{"compound": "theta-aluminum oxide", "system": "Mg_Al-Hf_Al associate, charge +1, spin 1/2, on the Al site with 6 O at a mean 1.93 Å and the Al site with 6 O at a mean 1.93 Å, about C1 symmetry, nucleus: O with 3 Al at 1.77 to 1.87 Å, 2.6 Å from the atom with the most spin", "method": "DD-PBE0 on HSE06 geometries", "remark": "HSE06, which gave the structure, may spread the hole too far", "isotropic ¹⁷O HFCC [MHz]": -13.4, "anisotropic part b of the ¹⁷O hyperfine interaction (A∥ = a_iso + 2b) [MHz]": -9.92, "¹⁷O NQCC [MHz]": 4.01, "N↑ − N↓ in the atom's Voronoi cell [electrons]": 0.053}
{"compound": "monoclinic hafnia", "space_group": "P2₁/c", "system": "Rh_Hf, charge +2, spin 3/2, about C1 symmetry, nucleus: O with 3 Hf at 2.05 to 2.12 Å, 5.18 Å from the atom with the most spin", "method": "PBEsol on HSE06 geometries", "remark": "a lower, rearranged state exists", "isotropic ¹⁷O HFCC [MHz]": -2.31, "anisotropic part b of the ¹⁷O hyperfine interaction (A∥ = a_iso + 2b) [MHz]": -5.16, "N↑ − N↓ in the atom's Voronoi cell [electrons]": 0.103}